MgSiPAs (space group I212121) by PBEsol => directional harmonic mean hole mass ⟨1/mh*⟩⁻¹ 0.281 m_0, modulus of rigidity (Hill average) 29.32 GPa, isotropic Young's modulus in the Voigt–Reuss–Hill (VRH) scheme 76.96 GPa, polycrystalline Poisson's ratio ν (Hill average) 0.312, longitudinal sound speed in the polycrystalline material 5.988 km s⁻¹
tetragonal NiAl4Ge (space group P4/mmm, tetragonal) by PBEsol (remark: without LO-TO splitting) => top zone-centre optical mode 356 cm⁻¹
Zn2SiO4 (space group I-42m) by MACE-MPA-0 (machine-learned potential) => enthalpy of formation -2.18 eV per atom; vs experiment: Zn2SiO4 (R-3): formation enthalpy = -1643.1 kJ/mol (298 K)
orthorhombic TiAl5Mo3Ni3 (space group Cmm2, orthorhombic) by r2SCAN => theoretical band-gap energy 0.00 eV
Ag2CdZrO4 (space group I-4) by HSE06 => minimum optical phonon frequency ω_min at the Γ point (imaginary modes negative) 40.84 cm⁻¹
Fe3MnB2 (space group Fmm2) by HSE06 => enthalpy of formation -0.09 eV per atom
tetragonal Zr5Cd (space group P4/mmm, tetragonal) by r2SCAN => calculated density 6.909 g/cm3, mean distance to the closest neighbouring atom 3.170 Å, a 3.178 Å, c-axis lattice parameter 13.53 Å, average Cd-site bond length (12 nearest neighbors) 3.167 Å
rhombohedral Bi2Te3, under uniaxial strain of -3.6% in the [1-100] direction by HISS => theoretical band-gap energy 0.94 eV; vs experiment: unstrained Bi2Te3 (tellurobismuthite, R-3m): band gap = 0.15 eV
Mg3Zn2O5 (space group C2/m) by PBEsol => B0 168 GPa
monoclinic RbTlIn2Cl4 (space group P2/m, monoclinic), +2.4% (010) biaxial strain by OFR2 => strain energy Es 1.698 meV/atom, average of the two in-plane principal stresses (tension taken as positive) 0.634 GPa
rhombohedral LuBiO3 (space group R-3, rhombohedral), at 4 GPa by r2SCAN => a 5.886 Å, c-axis lattice parameter 14.27 Å, calculated density 10.05 g/cm3, mean distance to the closest neighbouring atom 2.189 Å, minimum first-shell distance around Lu 2.172 Å, maximum first-shell bond length around lutetium 2.281 Å
Hg5SSe4 (space group I-4) by Stillinger-Weber (force field) => V/N 27.5 Å³/atom
trigonal GaGe2SbSe5 (space group P3m1, trigonal) by rVV10 => minimum optical phonon frequency ω_min at the Γ point (imaginary modes negative) 12.83 cm⁻¹
orthorhombic MoCoPt2 (space group Cmcm, orthorhombic) by PBEsol => V/N 13.8 Å³/atom
B3N2As (space group C222) by GFN1-xTB (tight binding) => directional harmonic mean hole mass ⟨1/mh*⟩⁻¹ 0.498 m_0, modulus of rigidity (Hill average) 200.5 GPa, isotropic Young's modulus in the Voigt–Reuss–Hill (VRH) scheme 478.4 GPa, polycrystalline Poisson's ratio ν (Hill average) 0.193, estimated Vickers hardness (empirical correlation) 30.28 GPa
monoclinic MgGeO3 (space group P2_1/m, monoclinic), +2.4% (001) biaxial strain by HSE06+D3 => minimum optical phonon frequency ω_min at the Γ point (imaginary modes negative) 86.85 cm⁻¹